Calculated properties

Cu6InSn (P4/nmm), 2/2 superlattice
functional: vdW-DF3-opt1
formation energy per atom: 0.04 eV atom⁻¹

HfO3Zn (R3c)
functional: RPA@r²SCAN
formation energy per atom: -2.90 eV atom⁻¹